HSE12s run on Ti2Ni2Al (P4/mbm) finished: electronic DOS in a window of about ±0.2 eV centered on the Fermi energy = 0.423 states/eV per atom
GGA-PBEsol run on Ag1 Ba1 Pd1 Sr1(110) surface (F4̄3m), 16.2 Å thin film finished: electronic DOS in a window of about ±0.2 eV centered on the Fermi energy = 0.661 states/eV per atom
DFT-LDA run on ordered HfZr₀.₅Ti₀.₅N(010) surface (Amm2), 15.0 Å thin film finished: electronic DOS in a window of about ±0.2 eV centered on the Fermi energy = 0.716 states/eV per atom
vdW-DF3-opt2 run on Cu1 Ge2 Mg3 Sc3 (P6̄2m) finished: electronic DOS in a window of about ±0.2 eV centered on the Fermi energy = 0.397 states/eV per atom